At the harmonic transition-state theory on rev-vdW-DF2 level, the elementary step RhCl(CO)2* → RhCl(CO)* + CO* on Rh(111) at an B precoverage of 23.8 nm⁻² (1.01 nm² cell) (remark: this method missed its lab check on clean surfaces' barriers; the surface itself rearranges; an adsorbed state may be short-lived; it may split as it lands; the layer has a lower arrangement that the search missed; the barrier may be too high, as the path starts above the reactants' lowest state; the layer rearranges into a lower form than its reference; may be too fast, as any rise to the separated fragments isn't counted) shows a lg(k_fwd/s⁻¹) at 200 °C of 3.9, a lg(k_fwd/s⁻¹) at 300 °C of 5.4 and a lg(k_fwd/s⁻¹) at 400 °C of 6.5.